rev-vdW-DF2 gives CO adsorbate on the clean (110) surface of niobium (undissociated, 0.81 molecules/nm²) a shortest C(adsorbate)-Nb(surface) bond length of 2.04 angstrom.
r²SCAN gives InGaZnO4:Sb (R3m) at a doping concentration of 7.7×10²⁰ cm⁻³ (6.25% of Ga replaced) (layered host with Ga and Zn in separate planes, neutral periodic dopants, undoped r2SCAN lattice kept, Wyckoff site symmetry 3m, no SOC) (remark: not checked against measurements; another form is close in energy, and other methods may prefer it) a CB velocity ratio (doped/undoped, corrected for zone folding, at the EF expected for 1 e⁻ per dopant) of 0.90, a fraction of spectral weight remaining in the unfolded conduction band at the one-electron-per-dopant filling level of 76 %, a relative Sb weight in conduction-band states at the one-electron-per-dopant filling level of 4.0 % and a projection of the pristine host conduction band onto the atom the dopant replaces, at the Fermi energy assuming one electron per dopant of 1.0 %.
HSE06 on r2SCAN geometries gives a Zn atom (bonded to 3 O; to 4 O without the defect; 3.85 Å from the defect) at an O vacancy (charge +2; the missing O was bonded to 2 In and 2 Zn; nearest metals Zn at 2.3 Å, In at 2.4 Å, In at 2.4 Å, Zn at 2.7 Å and In at 3.8 Å) in amorphous In-Zn oxide (In:Zn = 5:1) (remark: such values missed their lab check; a learned potential made the glass) a ⁶⁷Zn C_Q of 56.5 MHz.
B3LYP-D4/C-PCM gives the second transition state in the aqueous cleavage of the Si-H bond of SiH(SiH3)F-H (a cluster model of silicon) by HF (3 further explicit waters, etchant at 1 mol/L, associative path; at this point: Si-H breaks and H transfer) a length of the Si–H bond to the leaving group of 1.787 angstrom and an imaginary-mode frequency νi (magnitude) of 915 1/cm.
PBEsol on HSE06 geometries predicts that phosphorus substituting for germanium paired with phosphorus substituting for silicon in zinc-blende SiGe (an ordered alloy, charge +1, spin 1/2, about C3v symmetry, nucleus: Ge with 4 Si at 2.40 Å, 5.98 Å from the atom with the most spin, mean of 3 alike) has a ∫(ρ↑ − ρ↓) dV over the atom's Voronoi cell of 0.013 electrons.
HSE predicts that potassium substituting for aluminum in yttrium aluminum nitride (YAl3N4) (space group #8) (ordered compound, not a random alloy, Wyckoff site 2a, 4 × N at d_avg = 1.95 Å) (remark: the host's gap may be too narrow) has a (3+/4+) charge transition level above the VBM of 1.10 eV and a (3+/4+) charge transition level below the CBM of 2.63 eV.
HSE06 (relaxed in HSE06) gives interstitial O in amorphous Ga-Zn oxide (Ga:Zn = 1:2) (at a site where it rests at charge 0 as a peroxide ion, with O bonded to Zn at 1.97 Å, Zn at 2.04 Å, Zn at 2.20 Å, and O bonded to Zn at 2.01 Å, Ga at 2.20 Å, Zn at 2.50 Å) (remark: a learned potential made the glass; not checked against measurements, and a related check on crystals missed; one site in one model) an effective correlation energy U_eff of -0.94 eV.
r²SCAN gives H_i in a-Ga-Sn-Zn-O (Ga:Sn:Zn = 1:2:4) (q = -1, hydroxyl site: O coordinated by Zn (2.01 Å), Zn (2.04 Å), Sn (2.24 Å), next O 1.69 Å away from H) (remark: a learned potential made the glass; this method's wavenumbers just missed their lab check) a ν_O-H (harmonic) of 3232 1/cm, an O–H distance of 0.988 angstrom and a net Bader charge of H of 0.61 e.